β-Si3N4(0001) with 6.0 F and 6.0 NH per nm², etch step (*N)2SiF2 + Cl(g) → (*N)SiClF2 + *N• (Cl• breaking the Si-N back bond, from the Si side; once the site has reacted with 1 HF; the site also has a dative bond to *NH2), 1.50 nm² cell
functional: r2SCAN+rVV10
remark: the saddle covers only a later part of the step; the saddle may be that of another motion
Bader charge of the reacting N atom at the transition state: -1.75 e
Bader charge of the reacting Si atom at the transition state: 3.24 e
Bader charge of the reacting Cl atom at the transition state: -0.78 e

α-cristobalite SiO2(101) with 4.9 single silanols per nm², reaction O-Si(SiCl3)Cl2* + NH3 → O-SiCl2(NH2)* + SiHCl3 (co-reactant's ligand exchange; following O-H* + Si2Cl6 → O-Si(SiCl3)Cl2* + HCl; the grafted Si is bonded to one O of the surface; SiCl3 = trichlorosilyl), 1.63 nm² cell
functional: r2SCAN+rVV10
remark: charges from the smooth valence density
Bader charge of the reacting N atom at the transition state: -1.58 e
Bader charge of the reacting H atom at the transition state: 0.55 e